DFT results

HfNiSi2 (No. 71)
functional: r2SCAN
interband part of Im ε(ω) at a photon energy of 3 eV: 15
interband part of Im ε(ω) at a photon energy of 5 eV: 13

SrLaAg4 (No. 71)
functional: r2SCAN
interband part of Im ε(ω) at a photon energy of 3 eV: 5.8
interband part of Im ε(ω) at a photon energy of 5 eV: 4.8

Ti3V2P3 (No. 193)
functional: r2SCAN
interband part of Im ε(ω) at a photon energy of 3 eV: 12
interband part of Im ε(ω) at a photon energy of 5 eV: 10

NiTiSnSe3 (No. 11)
functional: r2SCAN+rVV10
interband part of Im ε(ω) at a photon energy of 0.5 eV: 10
interband part of Im ε(ω) at a photon energy of 0.75 eV: 8.6
interband part of Im ε(ω) at a photon energy of 1 eV: 22
interband part of Im ε(ω) at a photon energy of 1.25 eV: 22
interband part of Im ε(ω) at a photon energy of 1.5 eV: 16
interband part of Im ε(ω) at a photon energy of 2 eV: 12

NiRuIr2 (No. 123)
functional: r2SCAN
interband part of Im ε(ω) at a photon energy of 0.5 eV: 180
interband part of Im ε(ω) at a photon energy of 0.75 eV: 88
interband part of Im ε(ω) at a photon energy of 1 eV: 86
interband part of Im ε(ω) at a photon energy of 1.25 eV: 67
interband part of Im ε(ω) at a photon energy of 1.5 eV: 51
interband part of Im ε(ω) at a photon energy of 2 eV: 37

LaPd4In6 (P-6m2)
functional: r2SCAN
interband part of Im ε(ω) at a photon energy of 3 eV: 10
interband part of Im ε(ω) at a photon energy of 5 eV: 5.6

Ti3Ta3Ir2 (No. 155)
functional: r2SCAN
interband part of Im ε(ω) at a photon energy of 3 eV: 15
interband part of Im ε(ω) at a photon energy of 5 eV: 13

Pd12Cu3Sn (No. 123)
functional: r2SCAN
interband part of Im ε(ω) at a photon energy of 0.5 eV: 112
interband part of Im ε(ω) at a photon energy of 0.75 eV: 62
interband part of Im ε(ω) at a photon energy of 1 eV: 41
interband part of Im ε(ω) at a photon energy of 1.25 eV: 30
interband part of Im ε(ω) at a photon energy of 1.5 eV: 25
interband part of Im ε(ω) at a photon energy of 2 eV: 17

ScMgPt4Ga2 (No. 123)
functional: r2SCAN
interband part of Im ε(ω) at a photon energy of 0.5 eV: 28
interband part of Im ε(ω) at a photon energy of 0.75 eV: 22
interband part of Im ε(ω) at a photon energy of 1 eV: 27
interband part of Im ε(ω) at a photon energy of 1.25 eV: 28
interband part of Im ε(ω) at a photon energy of 1.5 eV: 23
interband part of Im ε(ω) at a photon energy of 2 eV: 16

Rh4PtZn5 (No. 123)
functional: r2SCAN
interband part of Im ε(ω) at a photon energy of 0.5 eV: 53
interband part of Im ε(ω) at a photon energy of 0.75 eV: 23
interband part of Im ε(ω) at a photon energy of 1 eV: 16
interband part of Im ε(ω) at a photon energy of 1.25 eV: 15
interband part of Im ε(ω) at a photon energy of 1.5 eV: 13
interband part of Im ε(ω) at a photon energy of 2 eV: 15

ZrVP (No. 129)
functional: r2SCAN
interband part of Im ε(ω) at a photon energy of 3 eV: 18
interband part of Im ε(ω) at a photon energy of 5 eV: 8.7

Hf2TaRu5B2 (P4/mbm)
functional: r2SCAN
interband part of Im ε(ω) at a photon energy of 0.5 eV: 15
interband part of Im ε(ω) at a photon energy of 0.75 eV: 11
interband part of Im ε(ω) at a photon energy of 1 eV: 9.3
interband part of Im ε(ω) at a photon energy of 1.25 eV: 13
interband part of Im ε(ω) at a photon energy of 1.5 eV: 16
interband part of Im ε(ω) at a photon energy of 2 eV: 25